{"formula": "VTa₂SiC₄", "sg": "R3m, No. 160", "xc": "r²SCAN", "cell volume per atom [Å³/atom]": 10.0}
{"formula": "tin sulfide SnS₂", "sg": "P-6m2, No. 187", "xc": "evGW@r²SCAN", "remark": "doubtful", "optical constant k at λ = 589 nm": 0.084}
{"formula": "MgIr₂Sn₂ intermetallic", "sg": "Pmmn, No. 59", "xc": "r²SCAN", "density of states within about 0.2 eV of the Fermi energy [states/eV per atom]": 0.383}
{"formula": "copper chromium selenide CuCr₅Se₈", "sg": "F-43m, No. 216", "case": "-1.2% biaxial strain in the (001) plane", "xc": "r²SCAN-L", "density of states within about 0.4 eV of the Fermi energy [states/eV per atom]": 0.287, "DOS spin polarization near EF [%]": 92.65, "maximum local spin moment [μ_B]": 3.436}
{"formula": "HfZr2PtAu2Al3", "sg": "Amm2", "case": "-3% biaxial strain in the (001) plane", "xc": "SevenNet-0 (machine-learned potential)", "cell volume per atom [Å³/atom]": 18.4}
{"formula": "Nb6MoPd", "sg": "Cmmm", "case": "at 12 GPa", "xc": "r²SCAN", "longest Nb bond length in the first coordination shell [angstrom]": 3.289, "volume strain εV [%]": -5.375}
{"formula": "Sr₂MgCd₃Sb₂Bi₂", "sg": "Cm, No. 8", "xc": "HSE06", "cell volume per atom [Å³/atom]": 31.5}
{"formula": "BaCaScNbO₆", "sg": "R3, No. 146", "xc": "r²SCAN", "remark": "doubtful", "me* [m_0]": 1.59}